First-principles data

monoclinic HfO2 (P21/c), aluminum–scandium defect pair (AlHf–ScHf), charge -1, spin 1/2, about C1 symmetry, nucleus: O with 3 Hf at 2.10 to 2.14 Å and 1 O at 2.16 Å, 2.16 Å from the atom with the most spin / HSE (remark: this charge is never the stable one) / isotropic ¹⁷O hyperfine coupling a: -72.0 MHz / axial ¹⁷O hyperfine coupling b (A∥ = a + 2b): -59.2 MHz / quadrupole coupling eQVzz/h of ¹⁷O: -4.59 MHz / field-gradient asymmetry η: 0.33 / net spin on the atom (in its Voronoi cell): 0.353 electrons / net s spin on the atom (in its PAW sphere): 0.011 electrons
alpha-Al2O3 (R-3c), magnesium–zinc defect pair (MgAl–ZnAl), charge -1, spin 1/2, about C1 symmetry, nucleus: O with 3 Al at 1.82 to 1.92 Å and 1 Zn at 1.95 Å, 2.66 Å from the atom with the most spin / DD-PBE0 on HSE06 geometries (remark: HSE06, which gave the structure, may spread the hole too far) / isotropic ¹⁷O hyperfine coupling a: -7.97 MHz / axial ¹⁷O hyperfine coupling b (A∥ = a + 2b): -7.33 MHz / quadrupole coupling eQVzz/h of ¹⁷O: 2.54 MHz / net spin on the atom (in its Voronoi cell): 0.038 electrons
HfO4Si (I41/amd), titanium–vacancy defect pair (TiHf–VSi), charge -3, spin 1/2, about Cs symmetry, nucleus: O with 2 Hf at 2.05 to 2.12 Å and 1 O at 2.21 Å, with the most spin / PBEsol on HSE06 geometries / isotropic ¹⁷O hyperfine coupling a: -45.9 MHz / axial ¹⁷O hyperfine coupling b (A∥ = a + 2b): -113 MHz / quadrupole coupling eQVzz/h of ¹⁷O: -12.2 MHz / net spin on the atom (in its Voronoi cell): 0.756 electrons
OZn, silver–lithium defect pair (Ag_Zn–Li_i), charge +1, spin 1/2, about Cs symmetry, nucleus: O with 1 Li at 1.83 Å, 3 Zn at 1.98 to 2.03 Å and 1 Ag at 2.38 Å, 2.38 Å from the atom with the most spin, mean of 2 alike / DD-PBE0 on HSE06 geometries / isotropic ¹⁷O hyperfine coupling a: -17.1 MHz / axial ¹⁷O hyperfine coupling b (A∥ = a + 2b): -13.6 MHz / quadrupole coupling eQVzz/h of ¹⁷O: 1.26 MHz / net spin on the atom (in its Voronoi cell): 0.077 electrons
rutile GeO2 (P42/mnm), technetium-on-germanium substitution (TcGe), charge 0, spin 3/2, about D2h symmetry, nucleus: O with 2 Ge at 1.86 to 1.89 Å and 1 Tc at 1.97 Å, 1.97 Å from the atom with the most spin, mean of 4 alike / r2SCAN on HSE06 geometries (remark: in a test radical the isotropic part was over 25% off the all-electron value) / isotropic ¹⁷O hyperfine coupling a: -2.97 MHz / axial ¹⁷O hyperfine coupling b (A∥ = a + 2b): -3.65 MHz
HfZrO4 (Pc), W on Hf's site next to interstitial H, polar orthorhombic phase, Hf and Zr in alternate (001) planes, charge +1, spin 1, about C1 symmetry, nucleus: O with 1 W at 2.07 Å, 2 Zr at 2.15 to 2.28 Å and 1 Hf at 2.23 Å, 2.07 Å from the atom with the most spin / r2SCAN on HSE06 geometries (remark: in a test radical the isotropic part was over 25% off the all-electron value) / isotropic ¹⁷O hyperfine coupling a: -2.75 MHz / axial ¹⁷O hyperfine coupling b (A∥ = a + 2b): 2.01 MHz
α-quartz O2Si, gallium–phosphorus defect pair (GaSi–PSi), charge +1, spin 1/2, about C1 symmetry, nucleus: O with 2 Si at 1.60 to 1.64 Å, 2.51 Å from the atom with the most spin / PBEsol on HSE06 geometries (remark: HSE06, which gave the structure, may spread the hole too far) / isotropic ¹⁷O hyperfine coupling a: -8.75 MHz / axial ¹⁷O hyperfine coupling b (A∥ = a + 2b): -16.6 MHz / quadrupole coupling eQVzz/h of ¹⁷O: -4.23 MHz / net spin on the atom (in its Voronoi cell): 0.101 electrons
monoclinic O2Zr (P21/c), scandium–scandium defect pair (ScZr–ScZr), charge -1, spin 1/2, about C1 symmetry, nucleus: O with 3 Zr at 2.05 to 2.20 Å, 2.72 Å from the atom with the most spin / HSE (remark: this charge is never the stable one) / isotropic ¹⁷O hyperfine coupling a: -10.1 MHz / axial ¹⁷O hyperfine coupling b (A∥ = a + 2b): -8.14 MHz / quadrupole coupling eQVzz/h of ¹⁷O: -1.31 MHz / field-gradient asymmetry η: 0.86 / net spin on the atom (in its Voronoi cell): 0.045 electrons / net s spin on the atom (in its PAW sphere): 0.002 electrons
MgO, rhenium-on-magnesium substitution (ReMg), charge +3, spin 1, about D4h symmetry, nucleus: O with 6 Mg at 2.03 to 2.13 Å, 4.69 Å from the atom with the most spin, mean of 8 alike / PBEsol on HSE06 geometries / isotropic ¹⁷O hyperfine coupling a: -0.24 MHz / axial ¹⁷O hyperfine coupling b (A∥ = a + 2b): -0.22 MHz / quadrupole coupling eQVzz/h of ¹⁷O: -0.19 MHz / net spin on the atom (in its Voronoi cell): 0.002 electrons
beta-Ga2O3 (C2/m), Nb on Ga's site, charge +1, spin 1/2, on the Ga site with 6 O at a mean 2.00 Å, about Cs symmetry, nucleus: O with 2 Ga at 1.85 to 1.97 Å and 1 Nb at 2.00 Å, 2.0 Å from the atom with the most spin, mean of 2 alike / DD-PBE0 on HSE06 geometries / isotropic ¹⁷O hyperfine coupling a: 4.26 MHz / axial ¹⁷O hyperfine coupling b (A∥ = a + 2b): -4.66 MHz / quadrupole coupling eQVzz/h of ¹⁷O: -3.09 MHz / net spin on the atom (in its Voronoi cell): 0.042 electrons
AlN, oxygen–sulfur defect pair (ON–SN), charge +1, spin 1/2, about C1 symmetry, nucleus: O with 4 Al at 1.87 to 2.04 Å, part of the defect, 1.97 Å from the atom with the most spin / PBEsol on HSE06 geometries (remark: this charge is never the stable one) / isotropic ¹⁷O hyperfine coupling a: -190 MHz / axial ¹⁷O hyperfine coupling b (A∥ = a + 2b): -9.39 MHz / quadrupole coupling eQVzz/h of ¹⁷O: 1.18 MHz / net spin on the atom (in its Voronoi cell): 0.091 electrons